compound & space group & case & functional & remark & result \\
\hline
rhombohedral TaSiC$_2$ & R3m & (11-20) surface plane, film 8.0 angstroms in thickness & GGA-PBE & - & DOS within ~0.2 eV of E$_F$ 0.230 states/eV per atom \\
tetragonal Ba$_2$Ti$_2$S$_5$O & I4/mmm & - & r²SCAN & - & ΔE$_f$ -2.12 eV atom⁻¹ \\
monoclinic ordered In$_{0.5}$Ga$_{0.5}$AlO$_3$ & Cm & - & AM05 & - & electron effective mass m* 0.28 m₀ \\
orthorhombic ZrTa$_2$C$_3$ & Immm & - & GGA-PBE & doubtful: it includes the strain energy of another functional's geometry & formation energy referenced to the Fm-3m phases of TaC and ZrC -25.35 meV/atom \\